At the PET-OMat-S (machine-learned potential) level, ordered Si₀.₆₂₅Ge₀.₃₇₅ (space group P-43m) shows a mean κ_lat (T = 300 K) of 78.60 W m⁻¹ K⁻¹ and an average κL at 300 K (isotopically pure) of 91.36 W m⁻¹ K⁻¹.
According to hybrid DFT (HSE06), MoTeS4 (space group P2/m) (remark: doubtful) has a theoretical energy gap of 0.29 eV.
According to DFT (r2SCAN), Pd₂Ni₄ZnCd₅ (space group I4/mmm) has a formation energy from the elements of -0.12 eV atom⁻¹.
According to MACE-MPA-0 (machine-learned potential), Ta₂TiW₃ (space group Cmmm) (remark: without LO-TO splitting) has a top zone-centre optical mode of 209 cm-1.
At the DFT (r2SCAN) level, YAu₂In (space group I4/mmm) shows a lattice parameter along the a axis of 4.923 Å, a cell parameter along the c axis of 6.928 Å, a ρ of 11.82 g/cm³, an average nearest-neighbor distance ⟨dNN⟩ of 3.010 Å and an average bond length from Au to its 8 closest atoms of 3.010 Å.
According to DFT (r2SCAN), BaSrPt₂As₂ (space group P-3m1) has a formation energy from the elements of -1.15 eV atom⁻¹.
At the GAM level, Mg₂In₂BrCl₅ (space group I4/mmm) shows an electron effective mass m* of 0.42 mₑ.
At the optB88-vdW level, Pb₃GeSn₂ (space group P3m1) (remark: without LO-TO splitting) shows a top zone-centre optical mode of 172 cm-1.
At the DFT (r2SCAN) level, Heusler TiRu₂Sn (space group Fm-3m) shows a V/N of 15.3 Å³ per atom.
At the DFT (LDA) level, ordered GeS₀.₅Te₀.₅ (space group R3m) (at 6 GPa) (remark: without LO-TO splitting) shows a top zone-centre optical mode of 204 cm-1.
According to DFT (r2SCAN), Al₃As₂Sb (space group P3m1) (at 2 GPa) has a V/N of 24.3 Å³ per atom.
According to PET-OMAD-S (machine-learned potential), MgGa₂PbN₄ (space group I-42m) (remark: without LO-TO splitting) has a top zone-centre optical mode of 592 cm-1.